{"compound": "Ca3Y2Mn4O11", "space_group": "P1, #1", "method": "r2SCAN+U", "magnetic moment [μB per atom]": 0.0}
{"compound": "CaNi4Si2", "space_group": "I4/mcm, #140", "method": "r²SCAN", "magnetic moment [μB per atom]": 0.0}
{"compound": "Sc3Ni4Si4", "space_group": "Immm, #71", "method": "GGA-PBEsol", "magnetic moment [μB per atom]": 0.0}
{"compound": "GaCrO3", "space_group": "R-3", "method": "r2SCAN+U", "magnetic moment [μB per atom]": 0.0}
{"compound": "ordered Na0.5Li0.5CuS", "space_group": "P-42m, #111", "method": "HSE", "magnetic moment [μB per atom]": 0.0}
{"compound": "HoTeF", "space_group": "P-3m1", "method": "r2SCAN+rVV10", "remark": "4f moments left out", "magnetic moment [μB per atom]": 0.0}
{"compound": "Ru2GeSi", "space_group": "P21", "method": "r²SCAN", "magnetic moment [μB per atom]": 0.0}
{"compound": "Ag2AsS2", "space_group": "C2/m, #12", "method": "r2SCAN+rVV10", "magnetic moment [μB per atom]": 0.0}
{"compound": "LiBa4Sb3O12", "space_group": "Im-3m, #229", "method": "r²SCAN", "magnetic moment [μB per atom]": 0.0}
{"compound": "KMn3O6", "space_group": "P21/m, #11", "method": "r²SCAN", "remark": "the magnetic order is undecided", "magnetic moment [μB per atom]": 0.4}
{"compound": "Na2UF6", "space_group": "Fddd, #70", "method": "r2SCAN+U", "remark": "the magnetic order is undecided", "magnetic moment [μB per atom]": 0.2}
{"compound": "K2OsCOBr5", "space_group": "Pnma, #62", "method": "r2SCAN+rVV10", "magnetic moment [μB per atom]": 0.0}
{"compound": "Gd2ZnTiO6", "space_group": "P21/c", "method": "r²SCAN", "magnetic moment [μB per atom]": 0.0}
{"compound": "Hf5V2O13", "space_group": "Cm, #8", "method": "GGA-PBE", "magnetic moment [μB per atom]": 0.0}
{"compound": "Fe2Ni3Si", "space_group": "R-3m, #166", "method": "r²SCAN", "magnetic moment [μB per atom]": 1.2}
{"compound": "γ-copper monoiodide", "space_group": "F-43m, #216", "method": "r2SCAN+D3", "magnetic moment [μB per atom]": 0.0}
{"compound": "RbYW2O8", "space_group": "P4/nnc", "method": "HSE", "magnetic moment [μB per atom]": 0.0}
{"compound": "NbW2Os", "space_group": "P42/mmc", "method": "r²SCAN", "magnetic moment [μB per atom]": 0.0}
{"compound": "ScMn2Ge2", "space_group": "I4/mmm, #139", "method": "r²SCAN", "magnetic moment [μB per atom]": 0.0}
{"compound": "Li2Cu3Zn", "space_group": "R-3m, #166", "method": "r²SCAN", "magnetic moment [μB per atom]": 0.0}
{"compound": "Mn4Al5Cr3O16", "space_group": "P2, #3", "method": "r2SCAN+U", "magnetic moment [μB per atom]": 0.0}
{"compound": "defect chalcopyrite HgAl2Se4", "method": "r²SCAN", "magnetic moment [μB per atom]": 0.0}
{"compound": "BaSr5O6", "space_group": "P4/mmm", "method": "r²SCAN", "magnetic moment [μB per atom]": 0.0}
{"compound": "CsCuS2", "space_group": "Immm, #71", "method": "r²SCAN", "magnetic moment [μB per atom]": 0.1}
{"compound": "K2FeH7", "space_group": "Imm2, #44", "method": "r²SCAN", "remark": "the magnetic order is undecided", "magnetic moment [μB per atom]": 0.0}
{"compound": "Ta4Co7Si6", "space_group": "Im-3m, #229", "method": "GGA-PBE", "magnetic moment [μB per atom]": 0.3}
{"compound": "NaNb2Se4", "space_group": "Pnnm, #58", "method": "r2SCAN+rVV10", "magnetic moment [μB per atom]": 0.0}
{"compound": "Mg2MnReO6", "space_group": "R3, #146", "method": "r²SCAN", "remark": "the magnetic order is undecided", "magnetic moment [μB per atom]": 0.0}
{"compound": "mu-Ta6Fe7", "method": "GGA-PBE", "magnetic moment [μB per atom]": 0.7}
{"compound": "TiO2", "space_group": "Im-3m", "method": "r2SCAN+U", "magnetic moment [μB per atom]": 0.0}
{"compound": "CrH(NH2)2", "space_group": "C2/c", "method": "r2SCAN+rVV10", "magnetic moment [μB per atom]": 0.0}
{"compound": "Zn3In2S6", "space_group": "P3m1, #156", "method": "r2SCAN+rVV10", "magnetic moment [μB per atom]": 0.0}